Relaxed structures from a DFT study of the ligand transfer F* + Al(CH3)2(OCH3) → OCH3* + AlF(CH3)2, which hands OCH3 to a top Zr atom (originally bonded to 6 F) on β-ZrF4(100)

They can include metastable forms and reference structures, such as a clean host or a free molecule. Learned potentials proposed many of the starting structures, and made any amorphous part.

A slab (CF127H3OZr32), relaxed in r2SCAN+rVV10 with the first 54 atoms held:
164
Lattice="12.5928 0 0 3.1541 12.1914 0 0 0 30" pbc="T T F"
F 8.293 0.229 6.013
F 3.203 1.425 6
F 3.574 6.325 6.014
F 11.076 7.521 6
F 10.513 4.226 6.604
F 6.764 6.041 6.618
F 5.794 10.322 6.604
F 14.638 12.137 6.618
F 1.495 4.386 6.896
F 9.369 10.482 6.896
F 5.878 0.895 7.079
F 13.751 6.991 7.079
F 4.005 3.724 7.285
F 11.879 9.819 7.285
Zr 4.113 1.719 7.613
Zr 2.83 5.574 7.57
Zr 11.987 7.815 7.613
Zr 10.704 11.67 7.57
F 10.845 2.102 8.087
F 6.126 8.197 8.088
F 8.74 5.354 8.188
F 4.021 11.45 8.188
F 11.486 5.972 8.32
F 6.767 12.068 8.32
F 4.787 5.819 8.4
F 12.66 11.915 8.4
Zr 11.532 0.152 8.48
Zr 10.416 4.125 8.471
Zr 6.812 6.248 8.48
Zr 5.697 10.221 8.471
F 7.436 0.999 9.049
F 2.662 2.151 9
F 2.717 7.094 9.049
F 10.536 8.247 9.001
F 0.376 1.393 9.327
F 5.309 2.244 9.284
F 8.855 3.015 9.265
F 12.305 3.808 9.312
F 6.688 4.335 9.289
F 8.249 7.488 9.327
F 13.182 8.34 9.285
F 4.135 9.111 9.265
F 7.586 9.904 9.312
F 14.561 10.431 9.289
F 2.225 4.56 9.396
F 10.1 10.656 9.396
F 10.72 0.757 10.428
Zr 7.088 2.545 10.386
Zr 1.327 2.974 10.4
F 10.132 5.055 10.414
F 6.001 6.853 10.428
Zr 2.369 8.641 10.386
Zr 9.201 9.069 10.4
F 5.413 11.15 10.414
F 6.2 0.951 11.431
F 1.83 1.191 11.447
F 14.084 7.051 11.444
F 9.707 7.289 11.447
F 8.638 1.644 11.491
F 3.092 3.336 11.496
F 8.028 4.057 11.461
F 13.388 4.642 11.541
F 3.922 7.741 11.491
F 10.961 9.44 11.503
F 13.491 9.575 11.548
F 3.309 10.151 11.463
F 8.675 10.738 11.54
F 12.28 2.46 11.562
F 5.624 3.471 11.561
F 7.563 8.555 11.565
Zr 9.382 5.394 12.342
Zr 4.663 11.485 12.345
F 12.212 0.096 12.368
Zr 10.608 1.466 12.367
F 10.29 3.49 12.385
F 7.492 6.193 12.369
Zr 5.888 7.56 12.368
F 5.573 9.581 12.385
F 5.087 5.686 12.744
F 12.962 11.784 12.749
F 11.386 5.685 12.773
F 6.672 11.777 12.776
F 2.688 5.175 13.119
F 12.481 7.883 13.15
F 10.563 11.273 13.147
F 4.601 1.788 13.165
Zr 4.296 3.818 13.176
Zr 13.399 5.984 13.159
Zr 12.179 9.912 13.173
Zr 8.686 12.087 13.152
F 6.914 1.29 13.924
F 1.511 0.659 13.961
F 9.309 1.8 13.982
F 13.086 4.049 14.047
F 8.618 4.345 14.021
F 9.381 6.763 13.965
F 2.186 7.339 13.98
F 4.58 7.881 13.983
F 8.364 10.134 14.028
F 3.911 10.427 14.026
F 11.81 1.865 14.077
F 2.663 2.848 14.06
F 6.214 3.674 14.073
F 7.085 7.958 14.086
F 10.551 8.937 14.068
F 14.105 9.739 14.055
F 4.907 0.175 15.1
Zr 0.972 2.3 15.146
Zr 7.816 2.733 15.109
F 4.152 4.631 15.109
F 12.715 6.283 15.096
Zr 8.848 8.417 15.138
Zr 3.101 8.816 15.124
F 12.053 10.711 15.103
F 9.57 3.2 16.131
F 4.87 9.259 16.139
F 0.24 0.674 16.233
F 8.201 0.956 16.174
F 2.632 1.466 16.22
F 6.045 2.208 16.181
F 8.108 6.765 16.238
F 3.499 7.045 16.224
F 13.915 8.294 16.195
F 9.758 10.02 16.248
F 1.871 3.883 16.276
F 10.472 7.579 16.254
F 12.145 3.041 16.474
F 7.347 4.228 16.513
F 7.449 9.139 16.482
F 15.245 10.315 16.491
Zr 4.507 1.118 17.045
Zr 12.361 7.215 17.04
Zr 11.238 11.248 17.035
Zr 3.332 5.131 17.051
F 6.758 11.453 17.125
F 13.27 11.861 17.109
F 11.444 5.365 17.167
F 5.384 5.701 17.206
F 4.113 3.208 17.349
F 11.985 9.312 17.343
F 14.072 6.052 17.421
F 9.39 12.171 17.457
Zr 7.297 5.738 17.9
Zr 15.162 11.813 17.922
Zr 10.705 3.504 17.959
Zr 5.987 9.642 17.953
F 9.203 5.116 18.234
F 4.529 11.248 18.214
F 6.916 7.649 18.429
F 11.654 1.56 18.47
F 9.207 2.516 18.621
F 4.498 8.679 18.683
F 4.29 1.125 18.91
F 3.445 5.22 18.922
F 12.219 7.26 18.918
F 11.406 11.321 18.909
O 14.576 10.855 19.407
F 11.568 4.059 19.541
F 6.792 4.966 19.537
F 6.928 10.139 19.51
H 13.159 9.59 20.168
C 14.131 10.003 20.442
H 14.855 9.199 20.576
H 14.036 10.579 21.362
